Calculated properties

1. PuB2C (R-3m, no. 166), +1.5% (10-10) biaxial strain: DFT (r2SCAN) magnetic moment per atom 1.18 μB/atom
2. β-O (R-3m, no. 166): LDA+SOC magnetic moment per atom 1.00 μB/atom
3. Ta2Co6B (Fm-3m, no. 225), magnetic ordering: ferromagnetic: DFT (LDA) (remark: doubtful: differences from other cells or methods may come from unequal k-meshes, smearings or other settings) magnetic moment per atom 0.00 μB/atom
4. TiRuNi3Co3 (Amm2, no. 38), cell parameters taken from TiRuNi3Al3: DFT (PBEsol) magnetic moment per atom 0.78 μB/atom
5. W2FeB2 (P4/mbm, no. 127), +1% axial strain in the [001] direction: PBEsol+SOC magnetic moment per atom 0.33 μB/atom
6. Y2RuCo3 (R-3m): DFT (LDA) magnetic moment per atom 0.00 μB/atom
7. Co2PtPd (P4/mmm), -1% uniaxial strain along [001]: DFT (LDA) magnetic moment per atom 1.08 μB/atom
8. RaCrS2 (P4/nmm, no. 129), (110)-layered antiferromagnetic order: HSE03 magnetic moment per atom 0.00 μB/atom
9. MnCo2Fe9 (P4/mmm, no. 123): DFT (r2SCAN) (remark: doubtful: it relaxed to a cell whose proportions differ from the given one's by over 8%) magnetic moment per atom 2.69 μB/atom
10. ScTi2NiO6 (R3, no. 146): WC magnetic moment per atom 0.10 μB/atom
11. Ti3Cu2In3 (P-62m, no. 189): DFT (r2SCAN) magnetic moment per atom 0.12 μB/atom
12. Cr2FePt9 (P4/mmm): PBEsol+SOC magnetic moment per atom 0.83 μB/atom
13. MnPd4Pt (C2/m), +3% biaxial strain in the (001) plane, other dimensions held: DFT (PBEsol) magnetic moment per atom 0.00 μB/atom
14. SnB2VO6 (R-3, no. 148), -1.6% axial strain in the [0001] direction: DFT (r2SCAN) magnetic moment per atom 0.10 μB/atom
15. IrCo6 (R-3m, no. 166): GAM magnetic moment per atom 1.65 μB/atom
16. NiRuF6 (P312, no. 149): OFR2 magnetic moment per atom 0.50 μB/atom